Calculated properties

1. Cs3AgH4 (Imm2): HSE06 formation energy per atom -0.1 eV per atom
2. SnRhF6 (R-3): RPA@r²SCAN formation energy per atom -2.0 eV per atom
3. Y2OsPt3Si4 (P-4m2): LDA (remark: doubtful: it includes the strain energy of another functional's geometry) formation energy per atom -1.1 eV per atom
4. AgCu4NiSn2 (Pm): PBEsol formation energy per atom 0.0 eV per atom
5. KAg3F6 (Cmmm): PBEsol formation energy per atom -1.4 eV per atom
6. Ca3Ni2O6 (R-3c): PBEsol formation energy per atom -2.1 eV per atom
7. CrNi6Al (P4/mmm): MACE-MPA-0 (machine-learned potential) formation energy per atom -0.2 eV per atom
8. CaMn2N3 (Cmcm): LDA (remark: doubtful: it includes the strain energy of another functional's geometry) formation energy per atom -0.9 eV per atom
9. Cu3Ti-type Cu3Sn: r²SCAN+SOC (remark: doubtful: it includes the strain energy of another functional's geometry) formation energy per atom 0.0 eV per atom [experiment: formation enthalpy -32.8 kJ/mol (orthorhombic Cu3Ti type)]
10. Pt5CoAl4 (P4/mmm): PBEsol formation energy per atom -0.8 eV per atom
11. Pb4SiGe3 (R3m): LDA formation energy per atom 0.3 eV per atom
12. In2GaAs3 (P-4m2): PBEsol formation energy per atom -0.2 eV per atom
13. Co2NiIn (P4/mmm): MACE-MPA-0 (machine-learned potential) (remark: doubtful: it relaxed to a cell whose proportions differ from the given one's by over 8%) formation energy per atom 0.2 eV per atom
14. Co4AsP3S4 (Cm): HSE06 (remark: doubtful: it includes the strain energy of another functional's geometry) formation energy per atom -0.6 eV per atom
15. Fe2Ni12AlGa (I4/mmm): PET-OMat-S (machine-learned potential) formation energy per atom -0.2 eV per atom
16. Pb2MgSbP (Cmc2_1): mBEEF (remark: doubtful: it includes the strain energy of another functional's geometry) formation energy per atom -0.1 eV per atom
17. Pt2NiSn (P4/mmm): RPA@r²SCAN formation energy per atom -0.4 eV per atom
18. Zr2NbFe2 (Immm): PET-OMat-S (machine-learned potential) formation energy per atom -0.1 eV per atom
19. C14 NbCo2: SevenNet-l3i5 (machine-learned potential) formation energy per atom -0.2 eV per atom [experiment: NbCo2 (Fd-3m): formation enthalpy -13.7 kcal/mol (298 K)]
20. CsBiS2 (R3m): WC formation energy per atom -0.8 eV per atom
21. MgZn4S4Te (Imm2): HSE06 formation energy per atom -0.9 eV per atom
22. MnSn2TaO8 (Immm): PBEsol formation energy per atom -2.0 eV per atom
23. La2PdCuO6 (R-3): MACE-MPA-0 (machine-learned potential) formation energy per atom -2.2 eV per atom
24. YIn2AlN4 (I4/mmm): MACE-MPA-0 (machine-learned potential) formation energy per atom -0.5 eV per atom
25. CsKH2I4 (I422): SCAN formation energy per atom -1.0 eV per atom
26. BaPbTa2O6 (P4/mmm): PBEsol formation energy per atom -2.5 eV per atom
27. Mg5ZnS4TeSe (Pm): r2SCAN formation energy per atom -1.4 eV per atom
28. TiTa3B4 (Pmm2): HSE06 (remark: doubtful: it includes the strain energy of another functional's geometry) formation energy per atom -1.0 eV per atom
29. In2AlNSb2 (F222): PET-OMAD-S (machine-learned potential) formation energy per atom 0.3 eV per atom
30. CrMnAl (I4mm): HSE06 (remark: doubtful: it includes the strain energy of another functional's geometry) formation energy per atom 0.7 eV per atom
31. SrCdGeSe4 (Ama2): r2SCAN formation energy per atom -1.1 eV per atom
32. TiMnPtAl (F-43m): PET-OMat-S (machine-learned potential) formation energy per atom -0.7 eV per atom